Crystal  Symmetry  Theory  Result
MoTeO6  R-3  DFT (r2SCAN)  elastic constant (C15) 4.1 GPa
Ca2Ni3Ge (calcium nickel germanide)  R-3m  DFT (r2SCAN)  nearest neighbours (Ni–Ge) 2.51 Å; nearest neighbours (Ca–Ni) 2.92 Å
Fr2BiF6  P-3m1  DFT (r2SCAN)  electrons per atom (filled shells, Bi 6s) 1.5; band centre from the valence band top (filled shells, Bi 6s) -8.20 eV; electrons per atom (filled shells, Bi 6p) 0.9; band centre from the valence band top (filled shells, Bi 6p) -4.85 eV; electrons per atom (filled shells, F 2p) 5.6; band centre from the valence band top (filled shells, F 2p) -3.20 eV
K3Ag2CeCl9 (potassium silver cerium chloride)  P-3m1  r²SCAN+rVV10  mean Bader basin volume (K) 24.5 Å³; mean Bader basin volume (Ag) 17.5 Å³; mean Bader basin volume (Ce) 17.7 Å³; mean Bader basin volume (Cl) 33.5 Å³